| crystal | case | method | remark | result |
|---|---|---|---|---|
| O₂Si-back-bonded Si dangling bond near the SiO2/Si(111) interface | 1.4 Å into the amorphous SiO2 from interface 1, total charge +1, reaction: Si-H + H on an anion → bare Si + H2 | DFT (r2SCAN) | one path at one site in one model; the reactants have a lower arrangement; the same calculation in HSE06 missed its lab check | IS energy vs. isolated DB⁰ + H2(g) + h⁺ at the Si VBM -0.54 eV |
| bare W(110) | tetrakis(ethylmethylamido)hafnium adsorbed on a full inhibitor layer of (dimethylamino)trimethylsilane (bound by SiMe3(NMe2) → SiC5H14N* + ½ H2; 2.0 per nm²), 1.48 nm² cell | r²SCAN+rVV10 | not checked against measurements | non-dissociative adsorption energy (negative if bound) -0.78 eV |
| B2 InLa | after r2SCAN structural relaxation | r²SCAN+SOC | the lattice has imaginary phonons at 295 K in one or more functionals | ballistic conductance per unit area across the (001) plane 0.226 ×10¹⁵ S/m²; ballistic conductance per unit area across the (110) plane 0.231 ×10¹⁵ S/m²; ballistic conductance per unit area across the (111) plane 0.226 ×10¹⁵ S/m² |
| gaseous BeBr2 | name: beryllium dibromide | ωB97X-D3(BJ) | - | ZPE 0.104 eV |